Simulation summary

Q: What does derived from G0W0@HSE06 give for rhombohedral CoLaH6 [#166]?
A: The band gap reduction from HSE06 to G0W0 is -0.16 eV.